Compound	System	Functional	Result
N + V system (two neutral atoms in free space)	lowest-energy electronic state found	scalar-relativistic r2SCAN	HOMO energy at 0.8 Å -2.93 eV; HOMO energy at 0.9 Å -3.10 eV; HOMO energy at 1 Å -3.35 eV; HOMO energy at 1.1 Å -3.67 eV; HOMO energy at 1.2 Å -3.99 eV; HOMO energy at 1.3 Å -4.29 eV
Ne + In system (two neutral atoms in free space)	lowest-energy electronic state found	scalar-relativistic r2SCAN	HOMO energy at 1.8 Å -2.84 eV; HOMO energy at 2 Å -2.87 eV; HOMO energy at 2.2 Å -2.91 eV; HOMO energy at 2.4 Å -2.95 eV; HOMO energy at 2.6 Å -2.98 eV; HOMO energy at 2.8 Å -3.00 eV
Ge + In system (two neutral atoms in free space)	lowest-energy electronic state found	scalar-relativistic r2SCAN	HOMO energy at 1.4 Å -5.50 eV; HOMO energy at 1.5 Å -5.32 eV; HOMO energy at 1.6 Å -5.15 eV; HOMO energy at 1.8 Å -4.84 eV; HOMO energy at 2 Å -4.48 eV; HOMO energy at 2.2 Å -4.69 eV
Fe + Cu system (two neutral atoms in free space)	lowest-energy electronic state found	scalar-relativistic r2SCAN	HOMO energy at 0.6 Å -4.70 eV; HOMO energy at 0.7 Å -4.87 eV; HOMO energy at 0.8 Å -5.06 eV; HOMO energy at 0.9 Å -4.83 eV; HOMO energy at 1 Å -4.29 eV; HOMO energy at 1.1 Å -4.07 eV
Cu + Ge system (two neutral atoms in free space)	lowest-energy electronic state found	scalar-relativistic r2SCAN	HOMO energy at 2 Å -4.41 eV
free tungsten atom	energetically lowest solution found without spin restriction	scalar-relativistic r2SCAN	highest occupied orbital energy -4.30 eV
He + W system (two neutral atoms in free space)	lowest-energy electronic state found	scalar-relativistic r2SCAN	HOMO energy at 1.4 Å -4.13 eV; HOMO energy at 1.5 Å -4.12 eV; HOMO energy at 1.6 Å -3.32 eV; HOMO energy at 1.8 Å -3.56 eV; HOMO energy at 2 Å -3.78 eV; HOMO energy at 2.2 Å -3.94 eV
Be + Mo system (two neutral atoms in free space)	lowest-energy electronic state found	scalar-relativistic r2SCAN	HOMO energy at 0.8 Å -4.16 eV; HOMO energy at 0.9 Å -4.19 eV; HOMO energy at 1 Å -4.25 eV; HOMO energy at 1.1 Å -4.33 eV; HOMO energy at 1.2 Å -4.38 eV; HOMO energy at 1.3 Å -5.04 eV
B + Pd system (two neutral atoms in free space)	lowest-energy electronic state found	scalar-relativistic r2SCAN	HOMO energy at 0.125 Å -5.26 eV; HOMO energy at 0.15 Å -5.22 eV; HOMO energy at 0.2 Å -4.52 eV; HOMO energy at 0.25 Å -3.28 eV; HOMO energy at 0.3 Å -3.33 eV; HOMO energy at 0.35 Å -3.48 eV
Mg + Ba system (two neutral atoms in free space)	lowest-energy electronic state found	scalar-relativistic r2SCAN	HOMO energy at 1.1 Å -3.23 eV; HOMO energy at 1.2 Å -3.20 eV; HOMO energy at 1.3 Å -3.40 eV; HOMO energy at 1.4 Å -3.38 eV; HOMO energy at 1.5 Å -3.41 eV; HOMO energy at 1.6 Å -3.43 eV
an isolated pair of neutral Be and As atoms	lowest electronic state found	scalar-relativistic r2SCAN	HOMO energy at 0.35 Å -2.60 eV; HOMO energy at 0.4 Å -2.98 eV; HOMO energy at 0.45 Å -4.03 eV; HOMO energy at 0.5 Å -5.22 eV; HOMO energy at 0.6 Å -6.20 eV; HOMO energy at 0.7 Å -6.28 eV
S + Cr system (two neutral atoms in free space)	lowest-energy electronic state found	scalar-relativistic r2SCAN	HOMO energy at 1.8 Å -4.45 eV; HOMO energy at 2 Å -4.68 eV
Zr + Lu system (two neutral atoms in free space)	lowest-energy electronic state found	scalar-relativistic r2SCAN	HOMO energy at 0.8 Å -4.44 eV; HOMO energy at 0.9 Å -4.82 eV; HOMO energy at 1 Å -4.06 eV; HOMO energy at 1.1 Å -3.89 eV; HOMO energy at 1.2 Å -3.86 eV; HOMO energy at 1.3 Å -3.17 eV
Ca + Rh system (two neutral atoms in free space)	lowest-energy electronic state found	scalar-relativistic r2SCAN	HOMO energy at 2 Å -3.40 eV
F + Ar system (two neutral atoms in free space)	lowest-energy electronic state found	scalar-relativistic r2SCAN	HOMO energy at 1.4 Å -4.09 eV; HOMO energy at 1.5 Å -5.21 eV; HOMO energy at 1.6 Å -6.33 eV; HOMO energy at 1.8 Å -8.25 eV; HOMO energy at 2 Å -9.46 eV; HOMO energy at 2.2 Å -9.78 eV
Zn + Ag system (two neutral atoms in free space)	lowest-energy electronic state found	scalar-relativistic r2SCAN	HOMO energy at 1.3 Å -3.86 eV; HOMO energy at 1.4 Å -3.90 eV; HOMO energy at 1.5 Å -3.95 eV; HOMO energy at 1.6 Å -4.01 eV; HOMO energy at 1.8 Å -4.11 eV; HOMO energy at 2 Å -4.20 eV
Si + Ir system (two neutral atoms in free space)	lowest-energy electronic state found	scalar-relativistic r2SCAN	HOMO energy at 0.6 Å -5.86 eV; HOMO energy at 0.7 Å -6.00 eV; HOMO energy at 0.8 Å -5.48 eV; HOMO energy at 0.9 Å -4.89 eV; HOMO energy at 1 Å -3.81 eV; HOMO energy at 1.1 Å -4.06 eV
K + Kr system (two neutral atoms in free space)	lowest-energy electronic state found	scalar-relativistic r2SCAN	HOMO energy at 1.2 Å -2.52 eV; HOMO energy at 1.3 Å -3.15 eV; HOMO energy at 1.4 Å -3.09 eV; HOMO energy at 1.5 Å -2.75 eV; HOMO energy at 1.6 Å -2.58 eV; HOMO energy at 1.8 Å -2.44 eV
Ru + Ag system (two neutral atoms in free space)	lowest-energy electronic state found	scalar-relativistic r2SCAN	HOMO energy at 1.4 Å -4.21 eV; HOMO energy at 1.5 Å -4.14 eV; HOMO energy at 1.6 Å -4.07 eV; HOMO energy at 1.8 Å -3.88 eV; HOMO energy at 2 Å -4.05 eV; HOMO energy at 2.2 Å -4.21 eV
In + La system (two neutral atoms in free space)	lowest-energy electronic state found	scalar-relativistic r2SCAN	HOMO energy at 0.35 Å -2.88 eV; HOMO energy at 0.4 Å -5.00 eV; HOMO energy at 0.45 Å -7.61 eV; HOMO energy at 0.5 Å -7.63 eV; HOMO energy at 0.6 Å -4.84 eV; HOMO energy at 0.7 Å -4.60 eV
Cl + Mo system (two neutral atoms in free space)	lowest-energy electronic state found	scalar-relativistic r2SCAN	HOMO energy at 2 Å -4.70 eV
O + Tl system (two neutral atoms in free space)	lowest-energy electronic state found	scalar-relativistic r2SCAN	HOMO energy at 0.2 Å -1.50 eV; HOMO energy at 0.25 Å -1.76 eV; HOMO energy at 0.3 Å -2.19 eV; HOMO energy at 0.35 Å -2.30 eV; HOMO energy at 0.4 Å -2.78 eV; HOMO energy at 0.45 Å -3.41 eV
H + P system (two neutral atoms in free space)	lowest-energy electronic state found	scalar-relativistic r2SCAN	HOMO energy at 0.25 Å -6.80 eV; HOMO energy at 0.3 Å -6.84 eV; HOMO energy at 0.35 Å -6.96 eV; HOMO energy at 0.4 Å -7.15 eV; HOMO energy at 0.45 Å -7.35 eV; HOMO energy at 0.5 Å -7.18 eV
K + Pt system (two neutral atoms in free space)	lowest-energy electronic state found	scalar-relativistic r2SCAN	HOMO energy at 1.3 Å -3.45 eV; HOMO energy at 1.4 Å -3.47 eV; HOMO energy at 1.5 Å -3.54 eV; HOMO energy at 1.6 Å -3.66 eV; HOMO energy at 1.8 Å -3.98 eV; HOMO energy at 2 Å -4.28 eV
an isolated pair of neutral As and Tl atoms	lowest electronic state found	scalar-relativistic r2SCAN	HOMO energy at 0.8 Å -3.06 eV; HOMO energy at 0.9 Å -5.56 eV; HOMO energy at 1 Å -7.20 eV; HOMO energy at 1.1 Å -6.85 eV; HOMO energy at 1.2 Å -6.58 eV; HOMO energy at 1.3 Å -6.37 eV
H + Ga system (two neutral atoms in free space)	lowest-energy electronic state found	scalar-relativistic r2SCAN	HOMO energy at 0.05 Å -4.62 eV; HOMO energy at 0.07 Å -4.59 eV; HOMO energy at 0.1 Å -4.57 eV; HOMO energy at 0.125 Å -4.55 eV; HOMO energy at 0.15 Å -4.52 eV; HOMO energy at 0.2 Å -4.46 eV
Ca + I system (two neutral atoms in free space)	lowest-energy electronic state found	scalar-relativistic r2SCAN	HOMO energy at 0.6 Å -3.28 eV; HOMO energy at 0.7 Å -3.55 eV; HOMO energy at 0.8 Å -4.77 eV; HOMO energy at 0.9 Å -3.94 eV; HOMO energy at 1 Å -2.74 eV; HOMO energy at 1.1 Å -3.30 eV
Y + Cs system (two neutral atoms in free space)	lowest-energy electronic state found	scalar-relativistic r2SCAN	HOMO energy at 1.4 Å -3.19 eV; HOMO energy at 1.5 Å -3.20 eV; HOMO energy at 1.6 Å -2.75 eV; HOMO energy at 1.8 Å -2.71 eV; HOMO energy at 2 Å -2.77 eV; HOMO energy at 2.2 Å -2.79 eV
P + Fe system (two neutral atoms in free space)	lowest-energy electronic state found	scalar-relativistic r2SCAN	HOMO energy at 1.1 Å -3.79 eV; HOMO energy at 1.2 Å -4.13 eV; HOMO energy at 1.3 Å -4.43 eV; HOMO energy at 1.4 Å -4.57 eV; HOMO energy at 1.5 Å -4.63 eV; HOMO energy at 1.6 Å -4.66 eV
Nb + Tc system (two neutral atoms in free space)	lowest-energy electronic state found	scalar-relativistic r2SCAN	HOMO energy at 1.3 Å -3.64 eV; HOMO energy at 1.4 Å -3.75 eV; HOMO energy at 1.5 Å -3.89 eV; HOMO energy at 1.6 Å -4.03 eV; HOMO energy at 1.8 Å -4.32 eV; HOMO energy at 2 Å -4.35 eV
F + In system (two neutral atoms in free space)	lowest-energy electronic state found	scalar-relativistic r2SCAN	HOMO energy at 1.1 Å -3.01 eV; HOMO energy at 1.2 Å -3.90 eV; HOMO energy at 1.3 Å -4.61 eV; HOMO energy at 1.4 Å -5.15 eV; HOMO energy at 1.5 Å -5.56 eV; HOMO energy at 1.6 Å -5.89 eV
an isolated pair of neutral Ne and Nb atoms	lowest electronic state found	scalar-relativistic r2SCAN	HOMO energy at 1.1 Å -3.80 eV; HOMO energy at 1.2 Å -3.49 eV; HOMO energy at 1.3 Å -3.45 eV; HOMO energy at 1.4 Å -2.42 eV; HOMO energy at 1.5 Å -2.68 eV; HOMO energy at 1.6 Å -2.93 eV